First-principles data

[HSE06@PBE] trigonal CdZnTe2 (P3m1, no. 156), (11-20)-oriented surface, film 6.8 angstroms in thickness: ionisation energy = 5.95 eV
[DFT (LDA)] rock-salt lead(II) selenide, (001)-oriented surface, film 9.4 angstroms in thickness: ionisation energy = 4.59 eV
[DFT-PBE] Ba2AlAs, (010) film, ≈8-Å-thick layer, indices in the ordered crystal's lattice basis: work function Φ = 2.90 eV
[DFT-PBE] hexagonal HfZrN2 (P-6m2, no. 187), (11-20)-oriented surface, film 6.3 angstroms in thickness: work function Φ = 3.83 eV
[hybrid DFT (HSE06)] LaBiI6, neutral Bi vacancy in a sheet, periodic cell with 32 atoms: conduction band minimum below the vacuum level = 5.24 eV
[PET-MAD-S 1.6 (machine-learned potential)] tetragonal TiV2H4 (I41/a, no. 88): average volume per atom = 7.4 Å³/atom
[DFT-PBEsol] rhombohedral TlGa3Al4 (R-3m, no. 166): average volume per atom = 18.4 Å³/atom
[DFT-PBEsol] hexagonal titanium(II) sulfide (P-6m2, no. 187), (11-20)-oriented surface, film 9.7 angstroms in thickness: specific surface energy = 2.01 J/m2
[DFT (r2SCAN)] hexagonal tin carbide (P63mc, no. 186), B dopant on a C site (site 2 of 3), on 1 of 24 sublattice sites: a-axis length = 3.573 Å, c-axis length = 17.54 Å, doped-site bond distance d_avg, averaged over the 4 nearest neighbours = 2.208 Å, change in cell volume per atom = 0.605 %
[DFT-PBEsol] hexagonal tungsten phosphide (P-6m2, no. 187), neutral antisite P on the W sublattice, periodic cell with 36 atoms: mean outward displacement of first-shell atoms from the defect site = -0.034 Å, greatest distance moved by any host atom = 0.115 Å
[RPBE+D3] rhombohedral In2SeS (R3m, no. 160), sheet, 1-layer-thick film: computed electronic band gap = 1.81 eV
[DFT-PBE] hexagonal Nb3Te4 (P63/m, no. 176), (0001)-oriented surface, film 5.5 angstroms in thickness: work function Φ = 4.46 eV
[DFT-PBEsol] orthorhombic PtNiGeSi (Pmc21, no. 26): ΘD (elastic) = 379.1 K
[MACE-MPA-0 (machine-learned potential)] tetragonal Ba2ZrTiO6 (P4/mmm, no. 123): B0 = 155 GPa
[DFT-PBE] rock-salt tin antimonide, (001)-oriented surface, film 9.3 angstroms in thickness (remark: doubtful): mean density of states in a window of roughly ±0.2 eV centred on EF = 0.659 states/eV per atom
[DFT-PBEsol] NiAs-type SnCu, Co dopant on a Cu site, on 1 of 16 sublattice sites: substitution energy E_sub = -0.13 eV
[DFT-PBE] monoclinic GaAl2Sb3 (Cm, no. 8), (010)-oriented surface, film 13.0 angstroms in thickness: ionisation energy = 4.66 eV
[DFT-PBEsol] LaZnSbO, (100) film, ca. 8 Å thick, in the ordered crystal's own setting, outermost Sb sites occupied by As: conduction band minimum below the vacuum level = 2.18 eV
[DFT (r2SCAN)] orthorhombic WTiGe2 (Pmm2, no. 25): mean density of states in a window of roughly ±0.4 eV centred on EF = 0.422 states/eV per atom
[DFT-PBE] rhombohedral SiGe (R-3m, no. 166), (11-20)-oriented surface, 4.0 Å film with H-terminated surfaces: ionisation energy = 5.04 eV
[DFT (LDA)] Si2N2O (Cmc21), (110) surface, 18.7 Å film: specific surface energy = 2.11 J/m2
[hybrid DFT (HSE06)] trigonal AlBN2 (P3m1, no. 156), (11-20)-oriented surface, film 8.6 angstroms in thickness: conduction band minimum below the vacuum level = 2.11 eV
[DFT-PBE] SrAl4 (I4/mmm): enthalpy of formation = -0.23 eV per atom
[PET-OMAD-S (machine-learned potential)] InGa2As3 (Cmc21): enthalpy of formation = -0.25 eV per atom
[MACE-MPA-0 (machine-learned potential)] orthorhombic FeCoB (Fmmm, no. 69): enthalpy of formation = -0.27 eV per atom
[r²SCAN+rVV10] zinc-blende gallium(III) nitride, Pb dopant on a Ga site, on 1 of 27 sublattice sites: substitution energy E_sub = 4.77 eV
[rev-vdW-DF2] rhombohedral PtTe (R-3m, no. 166), sheet, 1-layer-thick film: enthalpy of formation = -0.17 eV per atom
[AM05] monoclinic Ge3Si5 (Pm, no. 6), P dopant on a Si site (site 1 of 5), on 1 of 20 sublattice sites: computed width of the largest electronic gap close to EF = 0.494 eV, computed HOMO-LUMO gap = 0.000 eV
[DFT (r2SCAN)] monoclinic Fe2Ni3 (C2/m, no. 12), (100)-oriented surface, film 7.1 angstroms in thickness: work function Φ = 4.34 eV
[DFT-PBE] monoclinic Cd2SeSO8 (Pm, no. 6) (remark: doubtful): mh* (harmonic average over directions) = 2.181 m_e
[DFT (r2SCAN)] orthorhombic MgAl2 (Cmmm, no. 65), neutral B interstitial defect, periodic cell with 36 atoms: greatest distance moved by any host atom = 0.235 Å
[PBEsol0] In3Ga3Sb2As4 (Cm) (remark: doubtful: the step to a band edge, which was taken from another method's bands, may not hold here): computed smallest direct gap = 0.686 eV